Calculated properties

at 0 K, the Pockels tensor predicts that orthorhombic lanthanum pentaphosphate has a largest component of the clamped Pockels tensor of 0.00 pm/V, a highest ratio of constant-strain n³r to relative permittivity along the field of 0.00 pm/V and a maximum clamped electro-optic figure of merit n³r of 0.0 pm/V.

at 0 K, LDA gives ordered Hg0.5Zn0.5I2 in No. 82 a largest component of the clamped Pockels tensor of 13.23 pm/V, a highest clamped EO figure of merit n³r of 183.3 pm/V and a highest ratio of constant-strain n³r to relative permittivity along the field of 19.15 pm/V.

at 0 K, r²SCAN gives Nb2 O14 Si4 Sr1 in No. 7 a largest component of the clamped Pockels tensor of 16.91 pm/V, a maximum clamped electro-optic figure of merit n³r of 96.4 pm/V and a highest ratio of constant-strain n³r to relative permittivity along the field of 10.07 pm/V.

at 0 K, r²SCAN gives N11 Na1 Si6 Th2 in No. 100 a largest component of the clamped Pockels tensor of 4.00 pm/V, a highest clamped EO figure of merit n³r of 44.0 pm/V and a clamped (n³r/ε)_max with ε along the field of 3.07 pm/V.

at 0 K, r²SCAN gives Ba3 Be4 O17 Pb2 Ti4 in No. 5 a largest component of the clamped Pockels tensor of 15.62 pm/V, a maximum clamped electro-optic figure of merit n³r of 179.6 pm/V and a highest ratio of constant-strain n³r to relative permittivity along the field of 4.94 pm/V.

at 0 K, r²SCAN gives Ag2 As1 Li1 S3 Te1 in No. 31 a largest component of the clamped Pockels tensor of 11.48 pm/V, a highest clamped EO figure of merit n³r of 255.7 pm/V and a clamped (n³r/ε)_max with ε along the field of 24.84 pm/V.

at 0 K, r²SCAN predicts that Ba5Nd3F19 in R3m has a largest component of the clamped Pockels tensor of 2.51 pm/V, a maximum clamped electro-optic figure of merit n³r of 9.9 pm/V and a highest ratio of constant-strain n³r to relative permittivity along the field of 0.69 pm/V.

at 0 K, r²SCAN+D4 gives Se1 Te1 in No. 154 a largest component of the clamped Pockels tensor of 10.81 pm/V, a highest clamped EO figure of merit n³r of 530.5 pm/V and a clamped (n³r/ε)_max with ε along the field of 32.62 pm/V.

at 0 K, r²SCAN+rVV10 predicts that Ga1 In1 Se3 in No. 160 has a largest component of the clamped Pockels tensor of 12.15 pm/V, a highest clamped EO figure of merit n³r of 246.0 pm/V and a clamped (n³r/ε)_max with ε along the field of 27.63 pm/V.

at 0 K, r²SCAN+rVV10 gives SrCa3Sb4S8F4 in P1 a largest component of the clamped Pockels tensor of 1.79 pm/V, a highest clamped EO figure of merit n³r of 26.2 pm/V and a clamped (n³r/ε)_max with ε along the field of 1.78 pm/V.

at 0 K, r²SCAN predicts that Hf1 N2 Zn1 in No. 156 has a largest component of the clamped Pockels tensor of 3.20 pm/V, a highest ratio of constant-strain n³r to relative permittivity along the field of 1.83 pm/V and a maximum clamped electro-optic figure of merit n³r of 67.3 pm/V.

at 0 K, r²SCAN predicts that Na4Al2TaNbO10 in Pm has a largest component of the clamped Pockels tensor of 74.65 pm/V, a maximum clamped electro-optic figure of merit n³r of 546.2 pm/V and a highest ratio of constant-strain n³r to relative permittivity along the field of 10.31 pm/V.

at 0 K, r²SCAN gives Al1 In1 S2 Se3 in No. 9 a largest component of the clamped Pockels tensor of 27.39 pm/V, a highest clamped EO figure of merit n³r of 645.8 pm/V and a highest ratio of constant-strain n³r to relative permittivity along the field of 38.32 pm/V.

at 0 K, r²SCAN gives F6 Lu1 Nd1 in No. 26 a largest component of the clamped Pockels tensor of 1.23 pm/V, a maximum clamped electro-optic figure of merit n³r of 5.2 pm/V and a highest ratio of constant-strain n³r to relative permittivity along the field of 0.38 pm/V.

at 0 K, r²SCAN+rVV10 gives Ba1 Ca1 S4 Se1 Sn1 Sr2 in No. 1 a largest component of the clamped Pockels tensor of 8.24 pm/V, a maximum clamped electro-optic figure of merit n³r of 113.2 pm/V and a highest ratio of constant-strain n³r to relative permittivity along the field of 8.48 pm/V.

at 0 K, r²SCAN+rVV10 predicts that As1 Li1 S1 Se1 in No. 9 has a largest component of the clamped Pockels tensor of 19.38 pm/V, a highest clamped EO figure of merit n³r of 493.9 pm/V and a clamped (n³r/ε)_max with ε along the field of 34.22 pm/V.

at 0 K, r²SCAN+rVV10 gives vanadium pentoxide in No. 75 a largest component of the clamped Pockels tensor of 17.85 pm/V, a highest clamped EO figure of merit n³r of 201.0 pm/V and a clamped (n³r/ε)_max with ε along the field of 9.40 pm/V.

at 0 K, r²SCAN+rVV10 gives Cd6 K2 Te7 in No. 102 a largest component of the clamped Pockels tensor of 1.67 pm/V, a maximum clamped electro-optic figure of merit n³r of 29.9 pm/V and a highest ratio of constant-strain n³r to relative permittivity along the field of 2.79 pm/V.

at 0 K, r²SCAN+rVV10 gives Ga1 Rh1 Se3 in No. 160 a largest component of the clamped Pockels tensor of 10.89 pm/V, a highest clamped EO figure of merit n³r of 327.1 pm/V and a clamped (n³r/ε)_max with ε along the field of 31.49 pm/V.

at 0 K, r²SCAN+rVV10 gives zinc titanium nitride in No. 33 a largest component of the clamped Pockels tensor of 4.69 pm/V, a highest clamped EO figure of merit n³r of 96.9 pm/V and a clamped (n³r/ε)_max with ε along the field of 5.90 pm/V.

at 0 K, r²SCAN predicts that La1 P3 S12 Si1 Sn2 Sr1 in No. 1 has a largest component of the clamped Pockels tensor of 19.17 pm/V, a maximum clamped electro-optic figure of merit n³r of 313.9 pm/V and a highest ratio of constant-strain n³r to relative permittivity along the field of 11.25 pm/V.